## an As dangling bond (backed by two Ga and one In) with Se in place of the As near the interface of Al2O3 on In0.5Ga0.5As(110), 0.6 Å into the In0.5Ga0.5As from interface 1, the upper (110) face of In0.5Ga0.5As against Al2O3
HSE06 results
remark: one site in one model
total spin moment in charge state 0: 0.00 μB
shortest bond distance from the Se atom, to a neighbouring Ga, charge state 0: 2.433 angstrom
q_IAO(Se), charge state 0: -0.24 e

## amorphous TiSi2O6 network, one Xe atom
r2SCAN on r2SCAN+rVV10 geometries results
remark: not checked against measurements; a learned potential made the glass
gas permeation barrier, taken as the maximum insertion energy along the easiest path through the glass with respect to the free gas (median of 5 supercells): 3.13 eV

## aluminium nitride, iridium incorporated on the aluminum sublattice (Ir_Al), q = -1, 3 unpaired spins
r2SCAN results
Ir displacement from the ideal lattice site: 0.15 angstrom

## silanol-terminated SiO2 (α-cristobalite, (101) face) with 4.9 single ≡Si–OH sites per nm², surface O atom (bonded to H and Si, and to Al of the adsorbate; level with the adsorbate-free surface's top heavy atom) beside intact adsorbed Al(OEt)3, surface coverage 0.61 nm⁻²
r2SCAN ΔSCF on r2SCAN+rVV10 geometries results
remark: its lab check passed, but had no case like this
O 1s binding energy (referenced to the vacuum level of the adsorbate-free surface, calibrated to one measured line): 539.93 eV
ΔBE(O 1s) vs. the substrate peak: 1.95 eV
initial-state contribution to the O 1s core-level shift relative to the substrate peak: 1.68 eV
final-state contribution to the O 1s core-level shift relative to the substrate peak: 0.27 eV

## ordered Ga0.5Al0.5Sb (P-4m2), gadolinium incorporated on the aluminum sublattice (Gd_Al), ordered alloy
HSE06 results
shortest Gd–Sb separation, defect charge 0: 2.93 angstrom
magnitude of the Gd displacement from its lattice site for defect charge 0: 2.25 angstrom

## TaN(001)/a-SiO2/TaN(001) (+4.0 O/nm²), O atom (bonded to 1 Si at 1.60 Å and 1 Ta at 1.88 Å with an angle of 176°; 3.1 Å from the defect's centre; 1.8 Å into the amorphous SiO2 from the electrode's outer plane) at O on N's site (in the electrode's outer plane) in a stack
PBEsol ΔSCF on r2SCAN geometries results
remark: atoms' shifts narrowly missed their lab check; one small model of the interface
O 1s binding energy shift with respect to the same atom without the defect: 0.18 eV
O 1s core-level shift in the initial-state approximation, with respect to the same atom in the absence of the defect: 0.17 eV
screening part of the defect-induced O 1s core-level shift (same atom, with vs. without the defect): 0.01 eV

## individual Zr adatom at the Pt(111) B-step with triangular microfacets
r2SCAN+rVV10 results
remark: this method missed its lab check on barriers; the adatom is metastable, as it's lower once it enters or rearranges the surface; the slab's magnetism may be an artefact
terrace hopping barrier, upper terrace: 0.169 eV
activation energy for adatom hopping along the foot of the step: 0.628 eV
E_hop for descent over the step (from the upper edge): 0.611 eV
ESB for a descending hop (descent transition state relative to terrace transition state): 0.925 eV
Ea for step descent by exchange (initial state at the upper step edge): 0.039 eV
additional step-edge barrier for exchange descent, taken as descent saddle energy minus terrace saddle energy: 0.353 eV

## reaction Ru(tmm)(CO)3* → Ru(CO)3* + tmm* on Al-terminated RuAl(100) precovered with 16.1 H per nm², 1.61 nm² cell, tmm: trimethylenemethane
r2SCAN+rVV10//rev-vdW-DF2 results
remark: the same calculation in rev-vdW-DF2 missed its lab check on clean surfaces' barriers; DFT didn't follow the whole path
activation energy from the adsorbed reactant: 0.70 eV
apparent activation energy relative to the gas-phase reactant: -2.16 eV

## gaseous SO(OH)2, name: sulfurous acid
binary-encounter-Bethe (BEB) theory on G0W0 levels//ωB97X-D3(BJ) results
remark: this method missed its lab check
maximum total electron-impact ionization cross section: 8.24 Å²

## HfZrO4 (Pc), Al on Zr's site next to Si on Hf's site, polar orthorhombic phase, Hf and Zr in alternate (001) planes, charge 0, spin 1/2, about C1 symmetry, nucleus: Hf with 7 O at 2.09 to 2.25 Å, 3.66 Å from the atom with the most spin
r2SCAN on HSE06 geometries results
remark: a lower, rearranged state exists
Voronoi spin population of the atom: -0.001 electrons

## rutile TiO2 with 2 Ti replaced by In and 2 interstitial hydrogen in a supercell of 8 formula units, zero-stress geometry in Pm, lowest-energy atomic arrangement found, directions of the perfect rutile cell, taking a ≤ b
PBEsol results
remark: not checked against measurements; the cell is polar, so this may be a frozen ferroelectric's response; undoped rutile TiO2 comes out much too soft; includes local shifts around the defects
P_ion (formal charges): 5.3 μC cm⁻²

## cobalt monoaluminide (Pm-3m), tensile axis ∥ [221], all other σij = 0
RPBE results
true stress in tension at 1% strain: 2.90 GPa
true stress in tension at 2.5% strain: 6.93 GPa
true stress in tension at 5% strain: 12.6 GPa
true stress in tension at 7.5% strain: 17.2 GPa
true stress in tension at 10% strain: 20.7 GPa
true stress in tension at 12.5% strain: 23.2 GPa